First-principles data

| crystal | case | theory | remark | log10 of an upper bound on the rate constant in cm³ molecule⁻¹ s⁻¹ (100 °C, high-pressure limit) | log10 of an upper bound on the rate constant in cm³ molecule⁻¹ s⁻¹ (200 °C, high-pressure limit) | log10 of an upper bound on the rate constant in cm³ molecule⁻¹ s⁻¹ (300 °C, high-pressure limit) | log10 of an upper bound on the rate constant in cm³ molecule⁻¹ s⁻¹ (400 °C, high-pressure limit) |
|---|---|---|---|---|---|---|---|
| ZrF4 + H2O2 → Zr(OOH)F3 + HF (gas-phase protonolysis) | - | collision-limit rate theory on PBE0-D3(BJ)//ωB97X-D3(BJ) | the same calculation in ωB97M-V missed its lab check on rates; no saddle was found, and the real rate may be far lower | -13.6 | -12.7 | -12.1 | -11.6 |
| the gas-phase abstraction Ru(CH2CHCHCH2)(PhEt) + Br → Ru(cyclo[C(CH2CH2)CHCHCHCHCH])(CH2CHCHCH2) + HBr | PhEt: ethylbenzene | collision-limit rate theory on ωB97M-V//ωB97X-D3(BJ) | not checked against measurements; no saddle was found, and the real rate may be far lower; the pair may be trapped as a complex | -17.0 | -15.0 | -13.6 | -12.7 |
| gas-phase insertion pathway from WBr5 + SiCl2 to W(SiBrCl2)Br4 | - | collision theory for hard spheres 5 Å across | not checked against measurements; no saddle was found, and the real rate may be far lower; may be far slower at low pressure | -9.6 | -9.6 | -9.5 | -9.5 |